DFT results

- LaPd2In2 intermetallic in I4/mmm: DFT (r2SCAN) states at the Fermi level per eV per atom of its element (La 5d) 0.89, states at the Fermi level per eV per atom of its element (La 4f) 0.14, states at the Fermi level per eV per atom of its element (Pd 4d) 0.28, states at the Fermi level per eV per atom of its element (In 5s) 0.071, states at the Fermi level per eV per atom of its element (In 5p) 0.65
- yttrium vanadium boride (YVB4) in Pbam: DFT (r2SCAN) states at the Fermi level per eV per atom of its element (Y 4d) 0.19, states at the Fermi level per eV per atom of its element (V 3d) 0.61, states at the Fermi level per eV per atom of its element (B 2p) 0.052
- Sc6BiSb2Te3 in C2/m: r²SCAN+rVV10 states at the Fermi level per eV per atom of its element (Sc 3d) 0.90, states at the Fermi level per eV per atom of its element (Bi 6s) 0.005, states at the Fermi level per eV per atom of its element (Bi 6p) 0.086, states at the Fermi level per eV per atom of its element (Sb 5s) 0.004, states at the Fermi level per eV per atom of its element (Sb 5p) 0.056, states at the Fermi level per eV per atom of its element (Te 5s) 0.004
- SrPdBi3 intermetallic in Pmn21: r²SCAN+rVV10 states at the Fermi level per eV per atom of its element (Sr 4d) 0.23, states at the Fermi level per eV per atom of its element (Pd 4d) 0.24, states at the Fermi level per eV per atom of its element (Bi 6s) 0.047, states at the Fermi level per eV per atom of its element (Bi 6p) 0.51
- lithium chromium zirconium sulfide (Li3Cr2ZrS6) in C2/m: DFT (r2SCAN) states at the Fermi level per eV per atom of its element (Cr 3d) 1.37, states at the Fermi level per eV per atom of its element (Zr 4d) 0.60, states at the Fermi level per eV per atom of its element (S 3p) 0.22
- Sr3RhZn2 intermetallic in Pnma: DFT (r2SCAN) states at the Fermi level per eV per atom of its element (Sr 4d) 0.57, states at the Fermi level per eV per atom of its element (Rh 4d) 0.40, states at the Fermi level per eV per atom of its element (Zn 3d) 0.007
- lanthanum rhodium platinum arsenide (La2Rh4PtAs3) in P-4m2: DFT (r2SCAN) states at the Fermi level per eV per atom of its element (La 5d) 0.36, states at the Fermi level per eV per atom of its element (La 4f) 0.080, states at the Fermi level per eV per atom of its element (Rh 4d) 0.39, states at the Fermi level per eV per atom of its element (Pt 5d) 0.42, states at the Fermi level per eV per atom of its element (As 4s) 0.024, states at the Fermi level per eV per atom of its element (As 4p) 0.32
- Sc3RhPtGa3Ge in P-6: DFT (r2SCAN) states at the Fermi level per eV per atom of its element (Ge 4p) 0.16
- V4Mo4Cr in I4/mmm: DFT (r2SCAN) states at the Fermi level per eV per atom of its element (V 3d) 0.74, states at the Fermi level per eV per atom of its element (Mo 4d) 0.37, states at the Fermi level per eV per atom of its element (Cr 3d) 0.57
- YNb2Co9 in R-3m: DFT (r2SCAN) states at the Fermi level per eV per atom of its element (Y 4d) 0.56, states at the Fermi level per eV per atom of its element (Nb 4d) 1.09, states at the Fermi level per eV per atom of its element (Co 3d) 1.10
- thulium ruthenium germanide (TmRuGe) in Pnma: DFT (r2SCAN) states at the Fermi level per eV per atom of its element (Tm 5d) 0.69, states at the Fermi level per eV per atom of its element (Ru 4d) 0.90, states at the Fermi level per eV per atom of its element (Ge 4s) 0.025, states at the Fermi level per eV per atom of its element (Ge 4p) 0.48
- CaLa3Ru intermetallic in Cm: DFT (r2SCAN) states at the Fermi level per eV per atom of its element (Ca 3d) 0.40, states at the Fermi level per eV per atom of its element (La 5d) 0.98, states at the Fermi level per eV per atom of its element (La 4f) 0.086, states at the Fermi level per eV per atom of its element (Ru 4d) 0.17
- scandium indium zirconium selenide (Sc3In3ZrSe8) in R-3m: r²SCAN+rVV10 states at the Fermi level per eV per atom of its element (Sc 3d) 0.042, states at the Fermi level per eV per atom of its element (In 5s) 0.002, states at the Fermi level per eV per atom of its element (In 5p) 0.005, states at the Fermi level per eV per atom of its element (Zr 4d) 0.12, states at the Fermi level per eV per atom of its element (Se 4p) 0.004
- zirconium titanium nitride (Zr3TiN4) in Pm-3m: DFT (r2SCAN) states at the Fermi level per eV per atom of its element (Zr 4d) 0.43, states at the Fermi level per eV per atom of its element (Ti 3d) 1.14, states at the Fermi level per eV per atom of its element (N 2p) 0.11
- Ba11Cd8Bi14 in C2/m: r²SCAN+rVV10 states at the Fermi level per eV per atom of its element (Ba 5d) 0.076, states at the Fermi level per eV per atom of its element (Cd 4d) 0.003, states at the Fermi level per eV per atom of its element (Bi 6s) 0.008, states at the Fermi level per eV per atom of its element (Bi 6p) 0.18
- BiNbSe in C2/m: DFT (r2SCAN) states at the Fermi level per eV per atom of its element (Bi 6s) 0.056, states at the Fermi level per eV per atom of its element (Bi 6p) 0.37, states at the Fermi level per eV per atom of its element (Nb 4d) 0.48, states at the Fermi level per eV per atom of its element (Se 4p) 0.11
- hafnium antimonide (HfSb) in P213: DFT (r2SCAN) states at the Fermi level per eV per atom of its element (Hf 5d) 0.60, states at the Fermi level per eV per atom of its element (Sb 5s) 0.016, states at the Fermi level per eV per atom of its element (Sb 5p) 0.13
- Fe4CoRh in C2/m: DFT (r2SCAN) states at the Fermi level per eV per atom of its element (Fe 3d) 0.46, states at the Fermi level per eV per atom of its element (Co 3d) 0.18, states at the Fermi level per eV per atom of its element (Rh 4d) 0.24
- lithium calcium platinum silicide (LiCa2Pt4Si3) in P-4m2: DFT (r2SCAN) states at the Fermi level per eV per atom of its element (Ca 3d) 0.38, states at the Fermi level per eV per atom of its element (Pt 5d) 0.39, states at the Fermi level per eV per atom of its element (Si 3p) 0.62
- uranium molybdenum boride (UMoB4) in Pbam: DFT (r2SCAN) states at the Fermi level per eV per atom of its element (U 6d) 0.19, states at the Fermi level per eV per atom of its element (U 5f) 1.45, states at the Fermi level per eV per atom of its element (Mo 4d) 0.71, states at the Fermi level per eV per atom of its element (B 2p) 0.069
- Ca2CuSn3 intermetallic in Pmm2: DFT (r2SCAN) states at the Fermi level per eV per atom of its element (Ca 3d) 0.29, states at the Fermi level per eV per atom of its element (Cu 3d) 0.067, states at the Fermi level per eV per atom of its element (Sn 5s) 0.025, states at the Fermi level per eV per atom of its element (Sn 5p) 0.28
- ZrTi2NiIr2Al3 in Amm2: DFT (r2SCAN) states at the Fermi level per eV per atom of its element (Zr 4d) 0.22, states at the Fermi level per eV per atom of its element (Ti 3d) 0.24, states at the Fermi level per eV per atom of its element (Ni 3d) 0.23, states at the Fermi level per eV per atom of its element (Ir 5d) 0.086, states at the Fermi level per eV per atom of its element (Al 3p) 0.14
- Y4Se2S in R-3m: r²SCAN+rVV10 states at the Fermi level per eV per atom of its element (Y 4d) 0.81, states at the Fermi level per eV per atom of its element (Se 4p) 0.078, states at the Fermi level per eV per atom of its element (S 3p) 0.076
- SrAuZn2In intermetallic in I4mm: DFT (r2SCAN) states at the Fermi level per eV per atom of its element (Sr 4d) 0.73, states at the Fermi level per eV per atom of its element (Au 5d) 0.079, states at the Fermi level per eV per atom of its element (Zn 3d) 0.009, states at the Fermi level per eV per atom of its element (In 5s) 0.053, states at the Fermi level per eV per atom of its element (In 5p) 0.77
- yttrium cobalt telluride (Y5Co2Te) in I4/mcm: DFT (r2SCAN) states at the Fermi level per eV per atom of its element (Y 4d) 0.58, states at the Fermi level per eV per atom of its element (Co 3d) 0.45, states at the Fermi level per eV per atom of its element (Te 5s) 0.008, states at the Fermi level per eV per atom of its element (Te 5p) 0.073
- Y5Sc4 intermetallic in P63/mcm: DFT (r2SCAN) states at the Fermi level per eV per atom of its element (Y 4d) 0.97, states at the Fermi level per eV per atom of its element (Sc 3d) 0.80
- CaCo4Sn6 intermetallic in I-42m: DFT (r2SCAN) states at the Fermi level per eV per atom of its element (Ca 3d) 0.13, states at the Fermi level per eV per atom of its element (Co 3d) 0.78, states at the Fermi level per eV per atom of its element (Sn 5s) 0.023, states at the Fermi level per eV per atom of its element (Sn 5p) 0.18
- MoPd5Au4 intermetallic in P4/mmm: DFT (r2SCAN) states at the Fermi level per eV per atom of its element (Mo 4d) 1.16, states at the Fermi level per eV per atom of its element (Pd 4d) 0.50, states at the Fermi level per eV per atom of its element (Au 5d) 0.13
- Sc6Cu5In intermetallic in Cmmm: DFT (r2SCAN) states at the Fermi level per eV per atom of its element (Sc 3d) 0.76, states at the Fermi level per eV per atom of its element (Cu 3d) 0.10, states at the Fermi level per eV per atom of its element (In 5s) 0.022, states at the Fermi level per eV per atom of its element (In 5p) 0.40
- yttrium iron silicide (Y2Fe5Si4) in Fmmm: DFT (r2SCAN) states at the Fermi level per eV per atom of its element (Y 4d) 0.43, states at the Fermi level per eV per atom of its element (Fe 3d) 0.46, states at the Fermi level per eV per atom of its element (Si 3p) 0.14
- Ir2ZrSn intermetallic in P63/mmc: DFT (r2SCAN) states at the Fermi level per eV per atom of its element (Zr 4d) 0.60, states at the Fermi level per eV per atom of its element (Ir 5d) 0.60, states at the Fermi level per eV per atom of its element (Sn 5s) 0.023, states at the Fermi level per eV per atom of its element (Sn 5p) 0.41
- Ba2MgAg4Ga3 in P-4m2: DFT (r2SCAN) states at the Fermi level per eV per atom of its element (Ba 5d) 0.88, states at the Fermi level per eV per atom of its element (Ag 4d) 0.086, states at the Fermi level per eV per atom of its element (Ga 4s) 0.055, states at the Fermi level per eV per atom of its element (Ga 4p) 1.25